Calculated properties

the gas-phase reaction CuCp(PEt3) → CuCp + PEt3 was studied in ωB97M-V//PBE0-D3(BJ) (remark: this method missed its lab check; unsure, as CCSD(T) disagrees), where its bond dissociation enthalpy, ΔH_298 equals 216.7 kJ mol⁻¹, its free energy change ΔG for the reaction at 298 K, 1 bar equals 171 kJ mol⁻¹, its free energy change ΔG for the reaction at 500 K, 1 bar equals 138 kJ mol⁻¹ and its free energy change ΔG for the reaction at 700 K, 1 bar equals 104 kJ mol⁻¹.